Computed values

Compound; Space group; System; Theory; Remark; Result
ordered Sr0.75Ca0.25S; P4/mmm; -; mBEEF; -; calculated smallest valence-to-conduction band gap at the same k-point 3.316 eV
V2PdLi; P4/mmm; -; r²SCAN+SOC; -; N(E) within ~0.2 eV of E_F 0.887 states/eV per atom
wurtz-stannite Cu2MgS4Si; -; ε_biax = -0.75% in the (100) plane; HSE06 hybrid DFT; -; "distance from magnesium to the furthest atom in its first coordination sphere 2.474 Å; strain perpendicular to the (100) plane 0.686 %"
KB6; Pm-3m; -; r2SCAN meta-GGA; -; "Voigt-Reuss-Hill Poisson ratio ν_VRH 0.184; polycrystalline longitudinal elastic wave velocity v_l 11.20 km/s; S-wave velocity of the polycrystalline material 6.971 km/s; θ_D from the mean sound velocity 1039 K"
CoMnRhSi; F-43m; ε_biax = -1% in the (001) plane; r2SCAN meta-GGA; -; average volume per atom 12.1 Å^3/atom
Ga5P2AsSb2; Imm2; -; DFT (PBEsol); -; lowest zone-centre optic mode frequency (negative when imaginary) 45.48 cm^-1
Ge2SSeTe2; P2; lattice fixed to that of Sn2SSeTe2; B1WC; -; "calculated smallest valence-to-conduction band gap at the same k-point 1.230 eV; median photon energy hν for optical transitions 2.610 eV"
CoNiSb4V2; P-3m1; +1.5% biaxial strain parallel to (0001), zero out-of-plane strain; PET-OMAD-S (machine-learned potential); -; "E(ε) − E(0) 6.166 meV/atom; ⟨σ_∥⟩ (tension positive) 3.602 GPa"
Ce3LuTe2SeS; Pm; -; DFT (PBEsol); -; net magnetic moment μ 0.34 μ_B/atom
ZnAc2O4; I4/mmm; +1% biaxial strain in the (001) plane; r2SCAN meta-GGA; -; average volume per atom 15.1 Å^3/atom
Bi3BrO4; P4/mmm; -; vdW-DF3-opt2; -; θ_D from the mean sound velocity 249.6 K
Ge3La4Se3Y2; P-1; -; HISS; doubtful: it includes the strain energy of another functional's geometry; ΔE relative to the C2/m configuration 0.277 meV/atom